First-principles data

compound, case, method, remark, result
amorphous InGaO_x (In/Ga = 1/2), "In atom (with a share of the trapped electrons; neighbours O at 2.13, 2.18, 2.23, 2.25 and 2.55 Å; nearest metal In at 2.86 Å; 4.11 Å from the defect) at an O vacancy holding one H (charge -1; as H on metal; the missing O was bonded to 3 Ga; nearest metals Ga at 1.9 Å, Ga at 2.1 Å, Ga at 2.4 Å, Ga at 2.7 Å and Ga at 3.4 Å)", r2SCAN, "such values missed their lab check, which had only other elements; a learned potential made the glass; it may ionize in a larger cell; metals trap two of the electrons, and in HSE06 such forms are almost never as stable as charge +1", ¹¹⁵In quadrupolar coupling constant C_Q 317 MHz; EFG asymmetry parameter η 0.18
non-crystalline In–Ga–Zn oxide with [In]:[Ga]:[Zn] = 2:3:1, "In atom (with a share of the trapped electrons; neighbours O at 2.11, 2.14, 2.16 and 2.24 Å; nearest metal In at 2.75 Å; 4.32 Å from the defect) at interstitial H (charge -1; as a hydroxyl; nearest metals Ga at 2.5 Å, In at 2.7 Å, Ga at 2.9 Å, In at 2.9 Å and Ga at 3.1 Å)", LAK on r2SCAN geometries, "such values missed their lab check, which had only other elements; a learned potential made the glass; metals trap two of the electrons, and in HSE06 such forms are almost never as stable as charge +1", ¹¹⁵In quadrupolar coupling constant C_Q -133 MHz; EFG asymmetry parameter η 0.78
amorphous In-Zn oxide (In:Zn = 2:1), "In atom (bonded to 5 O; 1.95 Å from the defect) at an O vacancy (charge +2; the missing O was bonded to 3 In; nearest metals In at 1.9 Å, In at 2.2 Å, In at 2.5 Å, In at 3.0 Å and In at 3.2 Å)", LAK on r2SCAN geometries, "such values missed their lab check, which had only other elements; a learned potential made the glass", ¹¹⁵In quadrupolar coupling constant C_Q 210 MHz
amorphous InGaO_x (In/Ga = 2/1), "In atom (bonded to 6 O; 3.84 Å from the defect) at interstitial H (charge +1; as a hydroxyl; nearest metals Ga at 2.2 Å, Ga at 2.5 Å, In at 2.7 Å, In at 2.8 Å and Ga at 2.8 Å)", r2SCAN, "such values missed their lab check, which had only other elements; a learned potential made the glass", ¹¹⁵In quadrupolar coupling constant C_Q 192 MHz; EFG asymmetry parameter η 0.79
amorphous InZnO_x (In/Zn = 5/1), "In atom (bonded to 6 O; 3.70 Å from the defect) at interstitial H (charge -1; as H on metal; nearest metals In at 1.8 Å, In at 2.1 Å, In at 2.8 Å, In at 3.1 Å and In at 3.2 Å)", r2SCAN, "such values missed their lab check, which had only other elements; a learned potential made the glass; usually not the lowest form at this charge; the sign means little, as η is near 1", ¹¹⁵In quadrupolar coupling constant C_Q -200 MHz; EFG asymmetry parameter η 0.99
non-crystalline In–Ga–Zn oxide with [In]:[Ga]:[Zn] = 4:1:1, "In atom (with a share of the trapped electrons; neighbours O at 2.14, 2.26, 2.31 and 2.35 Å; nearest metal In at 3.37 Å; 4.13 Å from the defect) at interstitial H (charge -1; as a hydroxyl; nearest metals Zn at 2.3 Å, In at 2.6 Å, In at 2.6 Å, Zn at 2.9 Å and In at 3.0 Å)", LAK on r2SCAN geometries, "such values missed their lab check, which had only other elements; a learned potential made the glass; it may ionize in a larger cell; metals trap two of the electrons, and in HSE06 such forms are almost never as stable as charge +1", ¹¹⁵In quadrupolar coupling constant C_Q -171 MHz; EFG asymmetry parameter η 0.43
amorphous InGaO_x (In/Ga = 3/1), "In atom (bonded to 6 O; 3.74 Å from the defect) at interstitial H (charge -1; as H on metal; nearest metals In at 1.7 Å, In at 2.1 Å, In at 2.9 Å, Ga at 3.0 Å and In at 3.6 Å)", LAK on r2SCAN geometries, "such values missed their lab check, which had only other elements; a learned potential made the glass; usually not the lowest form at this charge; includes a lasting rearrangement of the glass", ¹¹⁵In quadrupolar coupling constant C_Q -241 MHz
amorphous InZnO_x (In/Zn = 1/1), "In atom (bonded to 6 O; 3.30 Å from the defect) at an O vacancy holding two H (charge +2; as one H on metal and a hydroxyl; the missing O was bonded to 3 In; nearest metals In at 1.9 Å, In at 2.3 Å, In at 2.7 Å, Zn at 3.3 Å and Zn at 3.4 Å)", r2SCAN, "such values missed their lab check, which had only other elements; a learned potential made the glass; includes a lasting rearrangement of the glass", ¹¹⁵In quadrupolar coupling constant C_Q 110 MHz; EFG asymmetry parameter η 0.81
non-crystalline In–Ga–Zn oxide with [In]:[Ga]:[Zn] = 3:1:1, "In atom (with a share of the trapped electrons; neighbours O at 2.14, 2.18, 2.22 and 2.23 Å; nearest metal Ga at 2.60 Å; 2.26 Å from the defect) at an O vacancy holding one H (charge -1; as H on metal; the missing O was bonded to 3 In and 1 Zn; nearest metals In at 2.0 Å, Zn at 2.2 Å, In at 2.3 Å, In at 2.3 Å and Ga at 3.0 Å)", LAK on r2SCAN geometries, "such values missed their lab check, which had only other elements; a learned potential made the glass; it may ionize in a larger cell; metals trap two of the electrons, and in HSE06 such forms are almost never as stable as charge +1; includes a lasting rearrangement of the glass", ¹¹⁵In quadrupolar coupling constant C_Q -256 MHz; EFG asymmetry parameter η 0.12
non-crystalline In–Ga–Zn oxide with [In]:[Ga]:[Zn] = 3:2:1, "In atom (bonded to 6 O; 3.73 Å from the defect) at an O vacancy holding one H (charge +1; as H on metal; the missing O was bonded to 1 In, 1 Ga and 1 Zn; nearest metals Ga at 1.8 Å, Zn at 1.9 Å, In at 2.3 Å, Ga at 3.2 Å and Ga at 3.5 Å)", r2SCAN, "such values missed their lab check, which had only other elements; a learned potential made the glass", ¹¹⁵In quadrupolar coupling constant C_Q 271 MHz; EFG asymmetry parameter η 0.88
low-density a-InGaZnO₄ (ρ = 5.53 g/cm³), "In atom (bonded to 5 O and 1 H; to 6 O without the defect; 1.89 Å from the defect) at an O vacancy holding one H (charge -1; as H on metal; the missing O was bonded to 3 In and 1 Zn; nearest metals Zn at 2.1 Å, In at 2.3 Å, In at 2.5 Å, In at 2.5 Å and In at 2.8 Å)", HSE06 on r2SCAN geometries, "such values missed their lab check, which had only other elements; a learned potential made the glass; it may ionize in a larger cell; metals trap two of the electrons, and in HSE06 such forms are almost never as stable as charge +1; the sign means little, as η is near 1", ¹¹⁵In quadrupolar coupling constant C_Q -111 MHz
non-crystalline In–Ga–Zn oxide with [In]:[Ga]:[Zn] = 2:1:3, "In atom (bonded to 6 O; to 5 O without the defect; 3.34 Å from the defect) at interstitial H (charge -1; as H on metal; nearest metals Ga at 1.6 Å, Zn at 1.9 Å, Zn at 3.1 Å, In at 3.2 Å and In at 3.3 Å)", HSE06 on r2SCAN geometries, "such values missed their lab check, which had only other elements; a learned potential made the glass; usually not the lowest form at this charge; includes a lasting rearrangement of the glass", ¹¹⁵In quadrupolar coupling constant C_Q 311 MHz
amorphous In-Ga-Zn oxide (In:Ga:Zn = 10:1:1), "In atom (bonded to 5 O at 2.08 to 2.17 Å), defect-free, quenched sample 7", r2SCAN, "such values missed their lab check, which had only other elements; a learned potential made the glass", ¹¹⁵In quadrupolar coupling constant C_Q 156 MHz; EFG asymmetry parameter η 0.83
amorphous-phase In₂O₃, "In atom (bonded to 6 O; 3.51 Å from the defect) at an O vacancy holding one H (charge +1; as H on metal; the missing O was bonded to 4 In; nearest metals In at 2.3 Å, In at 2.4 Å, In at 2.5 Å, In at 2.6 Å and In at 3.5 Å)", HSE06 on r2SCAN geometries, "such values missed their lab check, which had only other elements; a learned potential made the glass", ¹¹⁵In quadrupolar coupling constant C_Q -175 MHz
amorphous In-Ga oxide (In:Ga = 1:1), "In atom (bonded to 5 O at 2.09 to 2.20 Å), defect-free, quenched sample 6", r2SCAN, "such values missed their lab check, which had only other elements; a learned potential made the glass", ¹¹⁵In quadrupolar coupling constant C_Q 181 MHz; EFG asymmetry parameter η 0.42
non-crystalline In–Ga–Zn oxide with [In]:[Ga]:[Zn] = 2:1:1, "In atom (bonded to 5 O; 3.18 Å from the defect) at two interstitial H from a split H2 (charge 0; as one H on metal and a hydroxyl; the metals nearest to either H are In at 1.7 Å, Zn at 2.5 Å, Ga at 2.6 Å, In at 2.6 Å and Ga at 3.0 Å)", HSE06 on r2SCAN geometries, "such values missed their lab check, which had only other elements; a learned potential made the glass; the structure isn't a minimum in HSE06", ¹¹⁵In quadrupolar coupling constant C_Q 306 MHz
non-crystalline In–Ga–Zn oxide with [In]:[Ga]:[Zn] = 2:1:2, "In atom (bonded to 5 O; 3.93 Å from the defect) at an O vacancy with one H 2.1 Å away (charge -1; as H on metal; the missing O was bonded to 3 In and 1 Zn; the metals nearest to the vacant site are Zn at 1.7 Å, In at 1.7 Å, In at 2.1 Å, In at 2.6 Å and Zn at 3.6 Å)", HSE06 on r2SCAN geometries, "such values missed their lab check, which had only other elements; a learned potential made the glass; it may ionize in a larger cell; metals trap two of the electrons, and in HSE06 such forms are almost never as stable as charge +1", ¹¹⁵In quadrupolar coupling constant C_Q 164 MHz
non-crystalline In–Ga–Zn oxide with [In]:[Ga]:[Zn] = 5:1:3, "In atom (bonded to 6 O; 3.81 Å from the defect) at an O vacancy holding one H (charge -1; as H on metal; the missing O was bonded to 2 In, 1 Ga and 1 Zn; nearest metals Ga at 1.8 Å, In at 2.1 Å, In at 2.2 Å, Zn at 2.2 Å and In at 3.5 Å)", r2SCAN, "such values missed their lab check, which had only other elements; a learned potential made the glass; it may ionize in a larger cell; metals trap two of the electrons, and in HSE06 such forms are almost never as stable as charge +1", ¹¹⁵In quadrupolar coupling constant C_Q -170 MHz; EFG asymmetry parameter η 0.84